[DFT (PBEsol)] rhombohedral ZrTi2Nb2N5 (#160), uniaxial [0001] strain of -3.6%: E_strained − E_unstrained = 11.72 meV/atom, tension-positive uniaxial stress = -10.28 GPa
[REBO (force field)] moly disulfide, two-dimensional structure, biaxially strained in plane by +1.2%: E_strained − E_unstrained = 5.102 meV/atom, average in-plane stress (tensile positive) = 2.299 N/m
[PET-MAD-S 1.6 (machine-learned potential)] hexagonal InGaO3 (#194), -0.8% (0001) biaxial strain: E_strained − E_unstrained = 1.522 meV/atom, mean biaxial stress (tension positive) = -2.699 GPa
[EAM (force field)] L12 Fe3Pt (#221), +2% (001) biaxial strain: E_strained − E_unstrained = -0.339 meV/atom, mean biaxial stress (tension positive) = -1.310 GPa